[LAK] Ti2TaC2Si (space group P-6m2): DOS within ~0.4 eV of EF = 0.358 states/eV per atom